[r²SCAN molecular dynamics] reconstructed NH₂- and NH-terminated amorphous Si₃N₄ surface with 6.9 HF/nm² added, recoil ejection of SiF2 from the surface, kick along the outward normal to the group SiF2 as a whole, which has 2 Si-N bonds to the surface and whose Si lies 3.41 Å below the highest atom, 1.16 nm² cell at 0 K (remark: not checked against measurements; may be off, as the trajectory didn't conserve energy well; it passes close to another atom; a learned potential made the glass; the threshold for a recoil of one of its atoms alone could be quite different): threshold recoil energy for ejection of Si as SiF₃ = 14.2 eV
[r²SCAN molecular dynamics] amorphous Al₂O₃ (bare surface), recoil ejection of O from the surface, kick along the outward normal to the O atom, which has 2 O-Al bonds to the surface and is outermost, 1.11 nm² cell at 0 K (remark: not checked against measurements; a weaker kick sends it skimming sideways, and might free it in the end; a learned potential made the glass): threshold recoil energy = 11.0 eV, ratio of threshold recoil energy to frozen-atom removal energy = 1.28
[r²SCAN molecular dynamics] initially bare amorphous HfO2, then modified (O replaced by 2 Cl: 0.8 per nm²), recoil ejection of Cl from the surface, kick along the outward normal to the Cl atom, which has 2 Cl-Hf bonds to the surface and lies 0.44 Å below the highest atom, 1.19 nm² cell at 0 K (remark: not checked against measurements; the fragment may still share charge with the slab where its flight was stopped; a learned potential made the glass): threshold recoil energy = 6.97 eV, ratio of threshold recoil energy to frozen-atom removal energy = 1.21